DFT results

With r2SCAN molecular dynamics, we obtain for a struck Mg lattice atom in magnesium oxide (MgO) (space group Fm-3m) (E_PKA = 97.2 eV, one run, T = 0 K, 184 atoms, CN = 6 (O), initial velocity along [-0.1 0.11 -1], 8° off the PKA→bonded neighbor vector, impact parameter b = 0.3 Å to O 2.1 Å ahead) an E_kin of the PKA at 384.77 fs of 0.19 eV. With r²SCAN, we obtain for O-site N in amorphous Ga-Zn mixed oxide ([Ga]:[Zn] = 2:1) (in place of an O atom that had three Ga neighbors at 1.86, 1.92 and 2.02 Å, Fermi level at the bottom of the conduction band, with 1/2 N2 and 1/2 O2 as references) (remark: a learned potential made the glass; not checked against measurements, and a related check on crystals missed; one site in one model; includes a lasting rearrangement of the glass) a formation energy of the defect in the +1 charge state of 5.97 eV. Calculations on interstitial H near the pseudomorphic Al0.25Ga0.75N/GaN(0001) interface (interface 1: Ga-face GaN(0001)/Al0.25Ga0.75N, 5.3 Å into GaN, coordination: 1 N (q = +1), 3 Ga (q = -1)) with HISS (remark: one site in one model; the same calculation in HSE06 missed its lab check) yield an energy of the +1/-1 transition level relative to the valence-band edge of GaN of 3.35 eV. Calculations on the fcc Ir(111)/Si/fcc Ir(111) junction with 6.9 Si atoms per nm² (lower layer first, close-packed directions parallel, aligned electrodes) with r²SCAN (remark: an idealized interface) yield a net charge per unit area of the Si from Bader analysis of 9.0 e/nm². With PBE0-D3(BJ)//ωB97X-D3(BJ), we obtain for the association complex formed by MoOCl3 and BH3 in the gas phase before they exchange ligands to yield MoH(O)Cl2 and BH2Cl (doublet state) (remark: not checked against measurements) an enthalpy relative to the separated reactants at 298 K of -88.7 kJ/mol. Calculations on Pt diffusion via vacancies in TiAlN2 (space group I4_1/amd) (ordered alloy, substitutional on the N site, paired with a N vacancy) with RPBE on r2SCAN geometries (remark: the same calculation in r2SCAN missed its lab check; diffusion in real samples may be far faster) yield a Q with thermal equilibrium vacancies (relative to N2) of 5.45 eV. Calculations on Mo(cyclo[CCHCHCHCHCH]) adsorbed on Si-terminated Mo3Si(110) with r2SCAN+rVV10//rev-vdW-DF2 (remark: the same calculation in rev-vdW-DF2 missed its lab check) yield a formation energy, ΔE_form, using solid Mo, CH4 gas and H2 gas as references of 6.66 eV. With ωB97M-V/SMD//B3LYP-D4, we obtain for the aqueous cleavage of the Sn-O bond of Sn(OH)3-OGa(OH)2(H2O) (a cluster model of an oxide of In, Ga, Zn or Sn, such as IGZO or ITO) by HCl (with 3 extra waters treated explicitly, 1 mol L⁻¹ preassembled etchant, metal first coordinates the incoming group) (remark: this method missed its lab check; includes the metal's uptake of water; the metal may hold too few waters; forms with a further bridge, which can be much lower, were left out) a Gibbs free energy of the product complex relative to the separated reactants at 25 °C of -73.9 kJ/mol. With PBE0-D3(BJ), we obtain for the gas-phase reaction SeCl(OH) → SeCl + OH (remark: not checked against measurements) a bond dissociation energy at 298 K (as an enthalpy) of 265.4 kJ/mol and an entropy of reaction at 298 K and 1 bar of 131 J/(mol K). With r²SCAN, we obtain for an O atom (bonded to 2 In and 1 Zn; 3.41 Å from the defect) at interstitial H (charge -1; as H on metal; nearest metals In at 1.8 Å, Ga at 2.7 Å, Zn at 2.8 Å, Ga at 3.1 Å and In at 3.3 Å) in InGaZnO4 in a low-density amorphous state at 4.75 g/cm³ (remark: such values missed their lab check; a learned potential made the glass; usually not the lowest form at this charge) a ¹⁷O quadrupolar coupling constant C_Q of 5.22 MHz and a ηQ of 0.28. Calculations on one impact of a neutral 35 eV Ar atom on NH2- and NH-terminated a-Si3N4 (rearranged structure) (incident along the normal, aimed at a point 0.1 Å from the middle of the widest gap between the top atoms, on a line that passes 1.87 Å from H 2.1 Å below the top and 0.54 Å from N 3.1 Å below the top, slab at 0 K, at the moment of the greatest force on the projectile) with PBEsol on r2SCAN geometries (remark: not checked against measurements; one trajectory, not a mean; a learned potential made the glass) yield a relative potential energy (reference: substrate at rest, projectile far from the surface) of 11.48 eV. Calculations on an In atom (bonded to 4 O and 1 H; to 5 O without the defect; 1.77 Å from the defect) at an O vacancy holding two H (charge 0; as two H on metals; the missing O was bonded to 2 In and 2 Zn; nearest metals Zn at 1.8 Å, In at 2.2 Å, In at 2.4 Å, Zn at 3.0 Å and Ga at 3.4 Å) in amorphous In-Ga-Zn oxide (In:Ga:Zn = 1:1:2) with r²SCAN (remark: such values missed their lab check, which had only other elements; a learned potential made the glass) yield a ¹¹⁵In quadrupolar coupling constant C_Q of 137 MHz and a ηQ of 0.56.